Within harmonic transition-state theory on RPBE//rev-vdW-DF2, the elementary step H2O2* + * → OOH* + H* on Pt(111) is found to have a log10 of the rate constant of the forward reaction in s⁻¹ at 200 °C of 5.2, a log10 of the rate constant of the forward reaction in s⁻¹ at 300 °C of 6.4, a log10 of the rate constant of the forward reaction in s⁻¹ at 400 °C of 7.2, a log10 of the backward rate constant in site⁻¹ s⁻¹ at 300 °C and unit coverages of 9.7 and a log10 γ at 300 °C, γ = reaction probability per gas-surface collision of -9.8.
tetragonal TiAl in P4/mmm (CuAu-type (L1₀), relaxed shear in the (110)[1-10] slip system) was studied in r2SCAN (remark: run without spin, though a magnetic state lies lower at the highest stress), where its normal strain εn across the shear plane at γ = 1.4% equals 0.0 %, its normal strain εn across the shear plane at γ = 3.5% equals -0.1 %, its normal strain εn across the shear plane at γ = 7% equals -0.4 %, its normal strain εn across the shear plane at γ = 10.5% equals -0.8 %, its normal strain εn across the shear plane at γ = 14% equals -1.2 % and its normal strain εn across the shear plane at γ = 17.5% equals -1.7 %.
Within r²SCAN-D4/SMD//B3LYP-D4, the aqueous oxidation of the Si-Ge bond of SiH2(OH)-GeH3 (a cluster model of SiGe) by peracetic acid with HF (3 further explicit waters, etchant at 1 mol/L, its parts already together, multistep oxidation) (remark: this method missed its lab check; ωB97M-V's barriers for Ge and SiGe are far above those from measured etch rates) is found to have a maximum Gibbs energy rise from the reactants or any minimum to a later transition state at 25 °C of 64.5 kJ/mol and a log10 of the reaction rate per bond in 1/s from the Eyring equation at 25 °C with the preassociated etchant complex at 1 M of 1.5.
a near-interfacial C_i defect in the SiO2-on-4H-SiC(1-100) structure (on the amorphous SiO2 side of interface 1 at 1.1 Å, 1 C + 1 O neighbours in the +2 state and 1 O + 2 Si in the -2 state) was studied in HSE06 (remark: one site in one model; includes a wider rearrangement of the stack; its rebonding leaves an atom further out short of a bond; the defect moves or rebonds away from this site; its depth differs with its charge; this method missed its lab check), where its ε(+2/+1) − E_VBM, 4H-SiC equals 0.96 eV, its ε(+1/0) − E_VBM, 4H-SiC equals 1.62 eV and its EC − E(+1/0) for 4H-SiC equals 1.51 eV.
thermal ALD of RhSi on Si-terminated MnP-type RhSi(011) (axes b < a < c) from RhCl3, then SiH2I2 (doses: 10 Pa for 2 s then 100 Pa for 10 s, with 5 s purges) was studied in a mean-field microkinetic model on r²SCAN+rVV10//rev-vdW-DF2 (worse than guessing on published processes) (remark: this model missed its lab check; growth from the precursor alone may be false; saturation is unsure, as dense layers rebuild the surface; no growth of RhSi; that may be false, as this functional puts deposition too far uphill), where its net Rh deposition per ALD cycle at 100 °C equals 0.0051 atoms/nm².
Within transition-state theory with Eckart tunneling on r²SCAN-D4//ωB97X-D3(BJ), the ligand redistribution GeCl4(g) + SiF4(g) → GeCl3F(g) + SiClF3(g) (remark: not checked against measurements) is found to have a log10 of the high-pressure-limit rate constant (cm³ molecule⁻¹ s⁻¹) at 100 °C of -36.6, a log10 of the high-pressure-limit rate constant (cm³ molecule⁻¹ s⁻¹) at 200 °C of -31.8, a log10 of the high-pressure-limit rate constant (cm³ molecule⁻¹ s⁻¹) at 300 °C of -28.7 and a log10 of the high-pressure-limit rate constant (cm³ molecule⁻¹ s⁻¹) at 400 °C of -26.4.
Within PBEsol on HSE06 geometries, Mg on Si's site next to interstitial F in 4H-SiC in P63mc (4H polytype, charge +1, spin 1, on the quasi-cubic site of Si, about Cs symmetry) (remark: such values missed their lab check; not corrected for spin contamination) is found to have an electron spin dipole-dipole part of the fine-structure parameter D of 1212 MHz and a magnitude of the transverse zero-field splitting from dipolar spin-spin coupling alone of 247 MHz.
Within HISS, a nearest-neighbor H_{i}–Va_{Si} pair in zinc-blende SiGe (ordered alloy, total magnetic moment 1 μB for q = 0 and 2 μB for q = -1) (remark: the spin is unsure; such values missed their lab check) is found to have a classical (Franck-Condon) emission energy for radiative electron capture at charge 0 of 0.58 eV, a vertical absorption energy for exciting an electron from the defect at charge -1 to the conduction band of 0.86 eV, a vertical emission energy for radiative hole capture at charge state -1 of 0.49 eV and a vertical excitation energy from the VBM to the defect level, initial charge state 0 of 0.77 eV.
An O vacancy (charge +2; 2.7 Å into the amorphous HfO2 from the interface; nearest its centre are O at 1.0 Å, Hf at 2.2 Å and Hf at 2.3 Å) in a stack of HfO2 film on the Si(001) substrate was studied in PBEsol on HSE06 geometries (remark: atoms' shifts narrowly missed their lab check; one small model of the interface; includes a wider rearrangement of the stack; atoms move off their sites), where its Hf 4f ΔBE due to the defect (initial state, single atom, r = 2.8 Å from the defect centre) equals 0.67 eV, its change in O 1s binding energy on introducing the defect (initial-state model, single-atom value, 3rd highest among 3 kinds of site 2.9 Å from the defect centre) equals 0.21 eV, its initial-state ΔBE(O 1s) due to the defect (single atom, 2nd highest ΔBE of 3 site types 2.9 Å from defect center) equals 0.28 eV, its defect-induced O 1s core-level binding energy shift (initial-state approximation, single atom at 2.9 Å from the defect centre, highest-valued of 3 groups there) equals 0.49 eV, its Hf 4f ΔBE due to the defect (initial state, single atom, r = 3.0 Å from the defect centre) equals 0.24 eV and its O 1s ΔBE due to the defect (initial state, single atom, r = 3.0 Å from the defect centre) equals 0.25 eV.
Within LDA, Sr-Ta co-doped m-Hf0.5Zr0.5O2 (P21/c), 3.12 cat% Sr and 6.25 cat% Ta (σ = 0, single SQS configuration, Zr15Hf14Ta2SrO64) (remark: not checked against measurements) is found to have a shortest lattice parameter of the pseudocubic cell of 5.071 angstrom, an intermediate pseudocubic lattice parameter of 5.170 angstrom and a maximum pseudocubic lattice parameter of 5.226 angstrom.
a-SiO2 (1 OH : 6 Si) with a single Co interstitial (charge state 0, averaged over the lowest-energy site in each cell) was studied in r2SCAN (remark: this method missed its lab check; the glass is a bond-switching model), where its nearest-neighbor distance of Co equals 1.74 angstrom.
Within HSE06-D3(BJ)//r²SCAN+rVV10, the ligand transfer F* + SiCl4 → Cl* + SiFCl3, which hands Cl to a top Sc atom (originally bonded to 5 F) on ScF3(100) at its fivefold site (1.62 nm² supercell) (remark: not checked against measurements) is found to have an E_ads before reaction (negative = bound) of -0.68 eV, a reaction energy from the separated reactants to the separated products of -0.39 eV, a reaction energy before product desorption, relative to the separated reactants of -0.78 eV and an E_des of the gaseous product of 0.39 eV.
hexagonal VSi2 in P6_222 (C40 structure, uniaxial tension along [0001], all other stress components relaxed) was studied in r2SCAN (remark: not checked against measurements; run without spin, though a magnetic state lies lower at the highest stress), where its nominal tensile strain at the stress maximum equals 20 %.
Within r²SCAN on HSE06 geometries, a nearest-neighbor O_{N}–Li_{Al} pair in wurtzite AlN (charge 0, spin 1/2, about Cs symmetry, nucleus: Li with 3 N at 1.92 to 2.35 Å and 1 O at 2.03 Å, part of the defect, 2.35 Å from the atom with the most spin) (remark: the sign means little, as η is near 1) is found to have a ⁷Li quadrupole coupling constant (QCC) of -0.33 MHz.
Within r²SCAN + transition-state theory with a kT/h prefactor, an oxygen vacancy close to the Si(001)–SiO2 interface in structural model 3 (5.7 Å into the amorphous SiO2 from interface 1, total charge 0, reaction: Si-Si + NH3 → Si-NH2 + H-Si) (remark: one path at one site in one model; an end point may not be fully relaxed; may include a change elsewhere in the stack; more than one step, with one saddle converged; the path dips below its start; not checked against measurements) is found to have a log10 of the forward rate constant (s⁻¹) from the ZPE-corrected barrier at 125 °C of -0.9 and a log10 of the forward rate constant (s⁻¹) from the ZPE-corrected barrier at 400 °C of 5.0.
Within LAK on r²SCAN geometries, an In atom (bonded to 6 O; 3.21 Å from the defect) at interstitial H (charge -1; as a hydroxyl; nearest metals In at 2.6 Å, In at 2.7 Å, In at 2.8 Å, Zn at 3.2 Å and In at 3.2 Å) in amorphous In-Ga-Zn oxide (In:Ga:Zn = 4:1:1) (remark: such values missed their lab check, which had only other elements; a learned potential made the glass; it may ionize in a larger cell; metals trap two of the electrons, and in HSE06 such forms are almost never as stable as charge +1) is found to have a ¹¹⁵In C_Q of 144 MHz.
Within RPBE on r²SCAN geometries, interstitial Sb diffusion in tetragonal WSi2 in I4/mmm (remark: not checked against measurements; may not be converged with the cell's size) is found to have a solution energy at the highest saddle point, relative to bulk Sb of 11.33 eV.
gaseous WH (name: tungsten monohydride) was studied in G0W0@ωB97X-D3(BJ)//ωB97X-D3(BJ) (remark: not checked against measurements), where its ionisation energy of occupied level 1, counted from the highest, degenerate levels grouped equals 8.0 eV, its ionisation energy of occupied level 2, counted from the highest, degenerate levels grouped equals 8.4 eV, its ionisation energy of occupied level 3, counted from the highest, degenerate levels grouped equals 10.5 eV and its ionisation energy of occupied level 4, counted from the highest, degenerate levels grouped equals 11.3 eV.
the elementary step RuH2(PF3)4* ⟶ RuH2(PF3)3* + PF3* on RuAl(100) (Al termination) precovered with 1.9 CH3CH(CH2)CH3/nm² (supercell area of 1.61 nm²) was studied in harmonic transition-state theory on optB88-vdW//rev-vdW-DF2 (remark: the same calculation in rev-vdW-DF2 missed its lab check on clean surfaces' barriers; any barrier to entering the layer is left out; may be too fast, as any rise to the separated fragments isn't counted; further bonds break past the saddle), where its log10 of the probability of reaction per impinging gas molecule at 300 °C, provided the layer does not block it equals 0.0.
Within HISS + one-dimensional multiphonon theory with HSE06 coupling, Al on Si's site next to interstitial C in diamond cubic Si in Fd-3m (net spin 0 μB at charge +1 and 1 μB at charge 0, in a metastable form at charge 0) (remark: it has rearranged away from the named sites; the same atoms are lower as another defect; from an extrapolated curve; other routes probably dominate; such values missed their lab check badly, and real capture can be far faster) is found to have an electron-capture cross section of the +1 charge state at 300 K, direct multiphonon process of 3.9e-23 cm².
Within ωB97M-V/SMD//B3LYP-D4 with 12 explicit outer waters, [La(HO2)2(OH)(H2O)3] in water (roughly dodecahedral, singlet, ligand bound by 2 O and 2 OH, protonated at coordinated O ×2; ligand, in any protonation state: peroxide) is found to have a total charge on the outer waters from IAO population analysis of -0.14 e.
Within rev-vdW-DF2//r²SCAN+rVV10, the reaction O-H* + SiI4 → O-SiI3* + HI (first ligand exchange) on amorphous SiO2 with a surface OH density of 4.1 nm⁻² (cell area 1.45 nm²) (remark: not checked against measurements; one patch of a glass that a learned potential made) is found to have an adsorption energy E_ads of the reactant (negative = exothermic) of -0.78 eV, a reaction energy from separated reactants to separated products of -0.45 eV, an energy of the separated products relative to the separated reactants for the best site identified of -0.70 eV, a ΔE (separated reactants → adsorbed products, before desorption) of -0.70 eV and a gaseous product desorption energy of 0.25 eV.
Within PBEsol, the band of the antisymmetric C-H stretch of CH3 bonded to O (2 modes per cell) at the reacting site before the step OMe* → H2C=O* + H* (earlier: OMe is adsorbed alone) on Ru(0001) (clean) (1.0 nm² surface cell) (remark: not checked against measurements) is found to have an infrared band strength per cell for out-of-plane polarisation of 0.0 km/mol.
Within RPBE, grain-boundary diffusion of Mg in the Σ9 (114)[1-10] symmetric tilt boundary of bcc Mo (remark: the same calculation in r2SCAN missed its lab check) is found to have an excess energy of Mg on a substitutional site over the most favorable Mg configuration there of 0.00 eV, an energy of the Mg–vacancy complex on Mo sites above the most stable Mg configuration there of 1.29 eV and a Mg interstitial(cy) energy relative to the Mg ground-state configuration there of 1.34 eV.